DFT results

A top Ag atom (originally bonded to 4 Cl) carrying 1 acac (the surface has 1 Cl fewer) on AgCl(100) (1.81 nm² cell) was studied in r2SCAN+rVV10 (remark: the whole slab distorted, so it may not be the real surface), where its q_Bader(Ag) equals 0.64 e, its net Bader charge of all ligands equals -0.65 e, its outward shift of the Ag atom equals -0.24 angstrom, its minimum Ag-surface bond length equals 2.57 angstrom and its number of remaining Ag–surface bonds equals 2.